Calculations on the reaction CCHCHCCCH2CC* → CCHCHCCCHCC* + H* on Ir(211) with r2SCAN+rVV10//rev-vdW-DF2 (remark: the same calculation in rev-vdW-DF2 missed its lab check) yield a forward barrier E_a,fwd, referenced to the adsorbed reactant of 1.08 eV.
Calculations on the reaction CH3C(C)C(C)CH3* → CH3C(C)C(C)CH2* + H* on Ru(0001) with rev-vdW-DF2 (remark: this method missed its lab check) yield a forward barrier E_a,fwd, referenced to the adsorbed reactant of 0.78 eV.
Calculations on (dimethylamino)trimethylsilane adsorbed on bare Pnma-NiSi(010) (b < a, c) (1.13 nm² cell) with transition-state theory on r2SCAN+rVV10 (remark: not checked against measurements; the slab has a lower form) yield an Arrhenius desorption activation energy of the intact molecule at 250 °C of 1.45 eV, a log10(A_des / s⁻¹) for molecular desorption at 250 °C of 19.2, a log10 k_des (k_des in s⁻¹) for desorption of the intact molecule at 150 °C of 1.9, a log10 k_des (k_des in s⁻¹) for desorption of the intact molecule at 250 °C of 5.2, a log10 k_des (k_des in s⁻¹) for desorption of the intact molecule at 350 °C of 7.4 and a log10 k_des (k_des in s⁻¹) for desorption of the intact molecule at 450 °C of 9.0.
Calculations on nitrogen vacancy near the interface of silicon (001) with Si₄O₅N₂ (0.4 Å into the amorphous Si4O5N2 from interface 1, at a site bonded to 3 Si) with r²SCAN (remark: one site in one model; one charge is only metastable; the same calculation in HSE06 missed its lab check) yield an ε(0/-1) − E_VBM, Si of 0.98 eV.
With r2SCAN ΔSCF on r2SCAN+rVV10 geometries, we obtain for a C atom (in C8H13Pt; bonded to 3 H and Pt) of the adsorbed product of the step Pt(MeCp)Me3 → Pt(MeCp)Me2* + Me* on pristine Mo(110) (coverage 0.89 per nm²) (remark: its lab check passed, but had no case like this; the product may have lower forms; a charge-transfer final state, so the main line may lie higher) a C 1s core-level binding energy relative to E_F (calibrated against one experimental peak) of 283.43 eV.
With r2SCAN+rVV10, we obtain for the band of the N-H stretch of weakly hydrogen-bonded NH bonded to Al and Si (one mode per cell) at the reacting site after the step N-H* + SiMe3(NMe2) → N-SiMe3* + HNMe2 on AlN(101̄0) with all Al on-top sites singly occupied by NH₂ and all N on-top sites by H (0.9 nm² cell) (remark: the product may have lower forms) a harm. freq. of 3397 cm^-1 and a harmonic wavenumber after deuteration (H → D) of 2480 cm^-1.
Calculations on the reaction N-H* + Hf(OiPr)4 → N-Hf(OiPr)3* + iPrOH (Hf(OiPr)4 = tetraisopropoxohafnium) at a full inhibitor layer of acetylacetone (enol) (bound by Hacac + NH2* → C5H7O2* + NH3; 3.4 per nm²) on amorphous Si₃N₄ surface with 4.3 NH₂ nm⁻² and 4.3 NH nm⁻² (1.16 nm² cell) with rev-vdW-DF2//r2SCAN+rVV10 (remark: not checked against measurements; crowded by its periodic images; from a constrained structure, not a true saddle; its edge-sharing tetrahedra may be unusually reactive; one patch of a glass that a learned potential made; the slab has a lower form) yield a barrier height measured from the adsorbed state of 5.67 eV.
Calculations on the reaction aniline → NHPh* + H* (by N-H scission) on amorphous HfO₂ slab terminated by 6.7 F per nm² (1.19 nm² cell) with r2SCAN+rVV10 (remark: one patch of a glass that a learned potential made; the slab has a lower form) yield a H–O separation at the saddle point for the bond that forms of 1.15 Å, a N–Hf separation at the saddle point for the bond that forms of 2.31 Å, a d_TS(N–H) of the bond cleaved in the reaction of 1.36 Å and a lower limit of the transition-state imaginary frequency of 622 cm^-1.
With ωB97M-V//PBE0-D3(BJ), we obtain for gaseous TaI2 (remark: a ground state's spin is unsure) a ground-state multiplicity of 4.
With HSE06, we obtain for a N–Mg defect pair (N_O–Mg_Si) in quartz (SiO₂) in P3₂21 (charge +1, spin 1, about C1 symmetry, nucleus: O with 1 N at 1.25 Å and 1 Si at 1.83 Å, 1.25 Å from the atom with the most spin) a ¹⁷O HFC principal value A_ii (lowest in magnitude) of 16.8 MHz, a principal component of A(¹⁷O) with the second-largest magnitude of -46.6 MHz, a principal component of A(¹⁷O) with the largest absolute value of -51.5 MHz and a core spin-polarisation contribution to A_iso(¹⁷O) of 34.8 MHz.
Calculations on the gas-phase reaction Al(CH3CH(CH3)O)(CH3)2 + SiH(OSiH3)3 → Al(Si(OSiH3)3)(CH3)2 + CH3CH(CH3)OH (second reactant: a molecular model of a hydride; surface modeled: silica) with r2SCAN-D4//ωB97X-D3(BJ) (remark: not checked against measurements; the new group bends back onto the metal, which a surface may not allow) yield a ΔH of reaction at 298 K of 154.8 kJ/mol.
With rev-vdW-DF2, we obtain for As in place of one Ni atom in the top plane of the ferromagnetic Ni(111) surface an As height above the topmost atoms of the clean surface of 0.12 Å, an As displacement from the ideal lattice site of 0.12 Å, a d_min(As–Ni) of 2.49 Å, an AIM atomic charge q_As of -0.14 e, a change in the slab's magnetic moment of -2.1 μB and a maximum atomic displacement d_max in the host of 0.02 Å.
Calculations on a surface O atom (bonded to 2 H; accepting 2 H bonds from O, donating an H bond to F; 2.3 Å above the adsorbate-free surface's top heavy atom) beside reacted HF (split into F (on Mg) and H2O (with OH from the slab, with no bond to the surface)) on hydroxylated MgO(111), with 13.1 bridging OH per nm² (coverage 1.09 per nm²) with r2SCAN on r2SCAN+rVV10 geometries (remark: other products may be lower) yield an O Bader charge (ground state) of -1.28 e and a Bader charge on core-ionised O, counting the hole's positive charge of -0.81 e.
Calculations on Hf₀.₅Zr₀.₅O₂ + 12.5 at.% Al + 12.5 at.% Ta (cation basis), orthorhombic Pbca, antipolar (stress-free, one quasi-random Hf12Zr12Al4Ta4O64 cell) with r2SCAN+rVV10 yield a mean q_B(Al) of 2.60 e, a mean q_B(Hf) of 2.73 e, a mean q_B(Zr) of 2.69 e, a mean q_B(Ta) of 3.03 e and a mean q_B(O) of -1.37 e.
Calculations on Ti–Br bond scission in TiBr* to give Ti* and Br* on Al-terminated γ-TiAl(110) with harmonic transition-state theory on r2SCAN+rVV10//rev-vdW-DF2 (remark: the same calculation in rev-vdW-DF2 missed its lab check on barriers; the energy of spin polarization is rev-vdW-DF2's; the slab's lower magnetic state isn't used) yield a base-10 logarithm of the forward reaction rate constant in s⁻¹ at 200 °C of 1.5, a base-10 logarithm of the forward reaction rate constant in s⁻¹ at 300 °C of 3.3, a base-10 logarithm of the forward reaction rate constant in s⁻¹ at 400 °C of 4.7 and a log10(k_rev/s⁻¹) at 300 °C, per site at unit coverages of 11.9.
With ωB97X-D3(BJ), we obtain for gaseous Si(O)H2⁺ (doublet, cation of: dihydridooxosilicon) (remark: the ion is at best metastable) a harmonic normal-mode frequency no. 1 of 6 counted from the lowest of 518 cm^-1, a harmonic normal-mode frequency no. 2 of 6 counted from the lowest of 690 cm^-1, a harmonic normal-mode frequency no. 3 of 6 counted from the lowest of 849 cm^-1, a harmonic normal-mode frequency no. 4 of 6 counted from the lowest of 1004 cm^-1, a harmonic normal-mode frequency no. 5 of 6 counted from the lowest of 2302 cm^-1 and a harmonic normal-mode frequency no. 6 of 6 counted from the lowest of 2366 cm^-1.